Computed values

At the r²SCAN level, trigonal KRhZnH6 in P312 shows an average Bader volume of K of 22.2 Å³, an average Bader volume of Rh of 18.1 Å³, an average Bader volume of Zn of 12.7 Å³ and an average Bader volume of H of 8.5 Å³.
According to r2SCAN+rVV10, orthorhombic CsTmZnSe3 in Cmcm has an average Bader volume of Cs of 37.0 Å³, an average Bader volume of Tm of 14.9 Å³, an average Bader volume of Zn of 14.0 Å³ and an average Bader volume of Se of 35.8 Å³.
At the r2SCAN+rVV10 level, tetragonal LaYRu in I4mm shows an average Bader volume of La of 27.9 Å³, an average Bader volume of Y of 23.7 Å³ and an average Bader volume of Ru of 29.0 Å³.
At the r²SCAN level, monoclinic CuCdGaS3 in Cm shows an average Bader volume of Cu of 14.1 Å³, an average Bader volume of Cd of 19.8 Å³, an average Bader volume of Ga of 12.9 Å³ and an average Bader volume of S of 25.7 Å³.